Computed values

compound, symmetry, case, theory, result
ScInS2, P63/mmc, -0.5% biaxial strain in the (10-10) plane, MGGAC, hole mass (harmonic mean over directions) 0.325 m_e
MnSn6, Cmcm, at 2 GPa, GGA-PBEsol, volume 23.4 Å³/atom
BeCd3S4, I-42m, under uniaxial strain of +2% in the [110] direction, HSE06, lattice constant a 5.692 Å; lattice constant c 10.99 Å; density 4.427 g/cm³; mean distance to the nearest neighbour 2.290 Å; shortest distance from S to its first shell of neighbours 2.131 Å; longest distance from S to its first shell of neighbours 2.144 Å
Y2Co2CIn2, C2/m, -, GGA-PBEsol, volume 18.0 Å³/atom
Zr4RhCo, I422, -, r²SCAN, lattice constant a 6.408 Å; lattice constant c 5.605 Å; density 7.601 g/cm³; mean distance to the nearest neighbour 2.758 Å
Ti2Co3NiSiGe3, P1, under uniaxial strain of -1% in the [100] direction, GGA-PBEsol, "density of states within about 0.2 eV of the Fermi level 0.749 states/eV per atom; energy relative to the unstrained cell 0.882 meV/atom; uniaxial stress, positive in tension -2.334 GPa"
HfIr5Al4, P4/mmm, under uniaxial strain of +2.25% in the [001] direction, PET-OMat-S (machine-learned potential), "energy relative to the unstrained cell 6.193 meV/atom; uniaxial stress, positive in tension 6.069 GPa"
Mg2Ir2Ga3, C2/m, (001) in-plane biaxial strain of +1.2%, r²SCAN, longest distance from Mg to its first shell of neighbours 3.372 Å; strain normal to the (001) plane -1.221 %
Zn2Ga2S2Se3, P-3m1, -, LDA, volume 20.3 Å³/atom
HfZr2Ge2, P3m1, -, r²SCAN, density of states within about 0.2 eV of the Fermi level 0.570 states/eV per atom
Zn8Sn, I4/mmm, cell parameters taken from Cu8Sn, r²SCAN, mean distance to the nearest neighbour 2.495 Å; mean distance from the Zn site to its 12 nearest neighbours 2.604 Å
Cd2SSe, P3m1, -, GGA-PBEsol, bulk modulus 56 GPa